DFT results

- Cu2ZnGeTe4(001) [I-4] on Ga2O3(100) [C2/m]: r2SCAN+rVV10 with HSE06 band edges valence band discontinuity ΔEv (positive if higher in Cu2ZnGeTe4) 3.19 eV, conduction band discontinuity ΔEc (positive if higher in Cu2ZnGeTe4) -0.59 eV
- Sr3P2O8(0001) [R-3m] on RbCl(100) [Fm-3m]: r2SCAN+rVV10 with HSE06 band edges valence band discontinuity ΔEv (positive if higher in Sr3P2O8) 0.87 eV, conduction band discontinuity ΔEc (positive if higher in Sr3P2O8) 2.11 eV
- Sc2O3(110) [Ia-3] on NaCl(100) [Fm-3m]: r2SCAN+rVV10 with HSE06 band edges valence band discontinuity ΔEv (positive if higher in Sc2O3) 1.03 eV, conduction band discontinuity ΔEc (positive if higher in Sc2O3) 0.03 eV
- Ga2AsP(100) [P-4m2] [zincblende (110)] on CuInSe2(110) [I-42d]: hybrid DFT (HSE06) (remark: not checked against measurements) valence band discontinuity ΔEv (positive if higher in Ga2AsP) -0.02 eV, conduction band discontinuity ΔEc (positive if higher in Ga2AsP) 1.01 eV
- PrSF(001) [P4/nmm] on ZnS(110) [F-43m]: r2SCAN+rVV10 with HSE06 band edges (remark: 4f levels left out) valence band discontinuity ΔEv (positive if higher in PrSF) -0.53 eV, conduction band discontinuity ΔEc (positive if higher in PrSF) -1.86 eV
- Cmcm NaAlF4(010) on Pm-3m LaAlO3(110): r2SCAN+rVV10 with HSE06 band edges valence band discontinuity ΔEv (positive if higher in NaAlF4) -3.68 eV, conduction band discontinuity ΔEc (positive if higher in NaAlF4) 0.74 eV
- I-42d CuAlTe2(001) on I41/amd ZrSiO4(110): r2SCAN+rVV10 with HSE06 band edges valence band discontinuity ΔEv (positive if higher in CuAlTe2) 3.32 eV, conduction band discontinuity ΔEc (positive if higher in CuAlTe2) -1.06 eV
- Fm-3m LiBr(100) on I4/mcm Ba3TiS5(001): r2SCAN+rVV10 with HSE06 band edges valence band discontinuity ΔEv (positive if higher in LiBr) -3.05 eV, conduction band discontinuity ΔEc (positive if higher in LiBr) 0.88 eV